Calculated properties

| crystal | symmetry | system | method | remark | result |
|---|---|---|---|---|---|
| Zn5CdS5Se | P3m1, no. 156 | - | r2SCAN | - | lowest optical phonon frequency at Γ (imaginary shown as negative) 33.65 cm-1; average ε_∞ 5.611; long-wavelength refractive index n_∞ averaged over polarisation directions 2.369 |
| Ga4ReMn3Si4 | I4mm, no. 107 | - | PBEsol | - | shear modulus (VRH average) 133.1 GPa; Hill-averaged Young's modulus 322.4 GPa; maximum phonon frequency at Γ (simulation cell) 455.1 cm-1; ΔE_mix vs. P4/nmm ReGaSi and P4/nmm MnGaSi 19.73 meV/atom; Poisson's ratio (Voigt–Reuss–Hill average) 0.211; speed of sound (longitudinal, polycrystalline) 6.651 km s⁻¹ |
| GeN | Pnnm, no. 58 | - | RPA@r2SCAN | - | heat of formation 0.00 eV/atom |
| ordered CdS0.5Se0.5 | I4_1/amd, no. 141 | at 2 GPa | r2SCAN | - | cell volume per atom 21.1 A^3/atom |
| Ga5N4Sb | R3m, no. 160 | - | r2SCAN | - | heat of formation -0.40 eV/atom |
| Hf4ON | Cmmm, no. 65 | - | rSCAN | doubtful: it includes the strain energy of another functional's geometry | heat of formation -1.67 eV/atom |
| Ir4Bi4TeSe3 | R3 | - | optB88-vdW | - | calculated bandgap energy 0.35 eV |
| Bi2GaAu3 | I4/mmm, no. 139 | - | PBEsol | - | heat of formation 0.00 eV/atom |